DFT results

orthorhombic Rb2CuBi (space group Cmcm) | r²SCAN | ΔE_f -0.29 eV per atom
rhombohedral Ca2Rh3Pd (space group R-3m) | PET-OMat-S (machine-learned potential) | ΔE_f -0.47 eV per atom